First-principles data

## amorphous HfO$_{2}$ with 6.7 F atoms/nm², surface O atom (bonded to H and 3 Hf; 3.5 Å below the adsorbate-free surface's top heavy atom) beside reacted HCOOH (split into CHO2 (on Hf) and H (on O)), surface concentration Γ = 0.84 nm⁻²
r2SCAN ΔSCF on r2SCAN+rVV10 geometries results
remark: its lab check passed, but had no case like this; one small patch, and a learned potential made the glass; the surface is metastable, as it has a lower form; other products may be lower
O 1s core ionization energy (relative to the vacuum level of the surface with no adsorbate, calibrated using one experimental peak): 537.92 eV
O 1s BE shift from the substrate signal: 2.29 eV
ΔBE_initial(O 1s) vs. substrate peak: 1.34 eV
final-state contribution to the O 1s core-level shift relative to the substrate peak: 0.95 eV